Calculated properties

We ran r²SCAN+rVV10 shifted to the HSE06 gap on Ag2HfRb2Se4 (C222, orthorhombic) and found that its onset of direct absorption at 1 per μm is 3.04 eV, its theoretical onset above band gap is 0.48 eV, its onset of direct absorption at 10 per μm is 3.61 eV, its direct absorption at 589 nm is 0.00 per μm and its efficiency of an ideal solar cell 0.5 μm thick by direct absorption is 3.3 %.